Computed values

[PBEsol] Ni2PdPt2Fe5 in Pmmm, (110) face, slab thickness = 4.3 Å: work function = 5.0 eV
[DSH] Mg3Nb2O7F in P1, close pair: computed maximum gap around the Fermi energy = 3.333 eV, computed HOMO-LUMO energy gap ΔEHL = 3.253 eV, total spin moment ms of the cell = 2 μ_B, max. atomic spin moment ms = 0.474 μ_B
[r2SCAN+D3(BJ)-ATM] strontium orthosilicate in Fddd (remark: doubtful): reciprocal of the direction-averaged inverse hole effective mass = 2.174 m0
[r2SCAN+rVV10] BaVF6 in R-3m, (11-20) surface, 3.7 Å film (remark: doubtful: it includes the strain energy of another functional's geometry): specific surface energy = 0.4 J m⁻²
[BEEF-vdW] Nb5Si2P in Fmmm, neutral vacancy on the Nb sublattice (V_Nb) (4-fold site), supercell of 32 atoms: average DOS within approximately ±0.4 eV of the Fermi level = 0.476 states/eV per atom
[HISS+SOC] BiSF in Pnma (remark: doubtful): reciprocal of the direction-averaged inverse hole effective mass = 0.628 m0
[MS0] MoTa3 in Fm-3m, neutral vacancy on the Ta sublattice (V_Ta) (next to 4 Mo and 4 Ta), supercell of 32 atoms: average DOS within approximately ±0.4 eV of the Fermi level = 0.977 states/eV per atom
[MACE-MPA-0 (machine-learned potential)] Ga5Co2Hf in I4/mmm: E_f = -0.3 eV/atom
[DD-RSH-CAM] In5As3S3 in Pm: computed maximum gap around the Fermi energy = 1.169 eV, computed HOMO-LUMO energy gap ΔEHL = 1.169 eV
[r2SCAN+rVV10] CaTlSCl in R3m, sheet, 1 layer: cleavage energy Ecl = 0.3 J m⁻²
[r²SCAN] ZnPtBa in P63/mmc, (11-20) face, slab thickness = 4.4 Å (remark: doubtful): work function = 2.5 eV
[r²SCAN] Hf3Ge2 in P4/mbm, Sn at the Hf position (Sn_Hf) (4-fold site), 1 out of 18: lattice parameter a = 7.131 Å, lattice parameter c = 3.688 Å, doped-site bond distance d_avg, averaged over the 4 nearest neighbours = 2.878 Å, ΔV_atom/V_atom = 0.083 %
[r²SCAN] HfY2P3 in I4/mmm, neutral antisite Hf on the Y sublattice (Hf_Y), 30-atom supercell, referenced to the pure elements: E_form = 1.1 eV
[r²SCAN] MnLiPO5 in P-1: max. atomic spin moment ms = 2.437 μ_B
[r2SCAN+D3(BJ)] MoFr2Cl6 in Fm-3m, neutral vacancy on the Mo sublattice (V_Mo), supercell of 36 atoms: average DOS within approximately ±0.4 eV of the Fermi level = 0.697 states/eV per atom, spin polarisation of the electronic states near the Fermi level = 68.17 %, total spin moment ms of the cell = 2.002 μ_B, max. atomic spin moment ms = 0.866 μ_B
[rVV10] BiSeBr in P3m1: reciprocal of the direction-averaged inverse hole effective mass = 0.828 m0
[r²SCAN] Na3Ba3As2Bi, (10-10) surface slab, thickness: approx. 7 Å, indexing: ordered cell, substitution: Sr for outermost Ba: conduction band minimum below the vacuum level = 2.3 eV
[r2SCAN+SOC] TiTa6Nb2 in P-3m1, (10-10) surface, 8.0 Å film (remark: doubtful: it includes the strain energy of another functional's geometry): specific surface energy = 2.8 J m⁻²
[r²SCAN] Bi3Mn2, (0001) surface slab, ~9 Å thick, outermost Mn replaced by Cr: net magnetic moment μ = 1.4 μB per atom
[MACE-MPA-0 (machine-learned potential)] SnSc2O2 in I4/mmm, (100) face, slab thickness = 7.1 Å: specific surface energy = 0.7 J m⁻²
[r2SCAN+rVV10] SnGe2 in C2/m, (001) face, 8.2 Å thick hydrogen-passivated film: conduction band minimum below the vacuum level = 3.8 eV
[r²SCAN] MnCo2Ge in P4/mmm: K0 = 207 GPa
[LDA] Ba3NaSbO6 in R-3c, neutral antisite Na on the Ba sublattice (Na_Ba), supercell of 44 atoms (remark: doubtful: the moment doesn't fit the electron count, so bands are partly filled on this k-mesh): total spin moment ms of the cell = 0.600 μ_B, max. atomic spin moment ms = 0.022 μ_B
[r²SCAN] Pt5Ba8 in Amm2: average DOS within approximately ±0.4 eV of the Fermi level = 0.603 states/eV per atom